DFT results

compound	system	theory	remark	result
nitrogen vacancy near the interface of (1-100)-oriented GaN with Si3N4	z = 5.2 Å into a-Si3N4 (z = 0 at interface 2), bonding neighbors: 3 Si	TASK	one site in one model; one charge is only metastable; the same calculation in HSE06 missed its lab check	trap energy E_T − E_V for the +1/0 transition, with respect to the GaN valence band 3.79 eV; trap energy E_T − E_V for the +1/-1 transition, with respect to the GaN valence band 3.95 eV; trap energy E_T − E_V for the 0/-1 transition, with respect to the GaN valence band 4.11 eV
a Ga vacancy near the interface of SiO2 on the polar faces of GaN	3.9 Å into the GaN from interface 2, the N face, (000-1), of GaN against SiO2, at a site bonded to 4 N	TASK	one site in one model; the defect moves or rebonds away from this site; not converged with the cell's size; an unsure charge correction; the same calculation in HSE06 missed its lab check	trap energy E_T − E_V for the +3/0 transition, with respect to the GaN valence band 0.49 eV
missing oxygen atom with 2 added hydrogen atoms near the GaN(0001)/Al2O3 interface	interface 1, GaN (0001) (Ga face)/amorphous Al2O3, d = 2.7 Å into the Al2O3	TASK	one site in one model; one charge is only metastable; the passivant doesn't stay bonded at the defect; the defect moves or rebonds away from this site; the same calculation in HSE06 missed its lab check	trap energy E_T − E_V for the +3/+2 transition, with respect to the GaN valence band -0.59 eV
Ga vacancy (V_Ga) near the heterojunction of pseudomorphic Al0.25Ga0.75N with GaN(0001)	4.2 Å into GaN from interface 2, N-face GaN (000-1) / Al0.25Ga0.75N, 4-fold N coordination	HISS	one site in one model; the same calculation in HSE06 missed its lab check	trap energy E_T − E_V for the 0/-1 transition, with respect to the GaN valence band 1.77 eV; trap energy E_T − E_V for the -1/-2 transition, with respect to the GaN valence band 2.27 eV; trap energy E_T − E_V for the -2/-3 transition, with respect to the GaN valence band 2.70 eV
oxygen vacancy near the interface of (0001)-oriented GaN with Al2SiO5	3.3 Angstrom into the amorphous Al2SiO5 layer from interface 1, the Ga-face (0001) GaN/Al2SiO5 interface, site bonded to 2 Al, 1 Si	DFT-r2SCAN	one site in one model; a metastable level in HSE06; the same calculation in HSE06 missed its lab check	trap energy E_T − E_V for the +1/0 transition, with respect to the GaN valence band 1.27 eV
Ga vacancy near the HfO2/GaN(0001) interface	0.9 Å into the GaN from interface 1 (Ga-face (0001) GaN against HfO2), site bonded to 3 N + 1 O	DFT-r2SCAN	one site in one model; a metastable level in HSE06; the defect moves or rebonds away from this site; includes a wider rearrangement of the stack; not converged with the cell's size; the same calculation in HSE06 missed its lab check	trap energy E_T − E_V for the +3/-2 transition, with respect to the GaN valence band 1.26 eV; trap energy E_T − E_V for the +1/0 transition, with respect to the GaN valence band 1.94 eV